- intermetallic Co2PdAl3 in P4/mmm, tetragonal, neutral Co vacancy defect, 24-atom supercell: rVV10 N(E) within ~0.4 eV of EF 0.490 states/eV per atom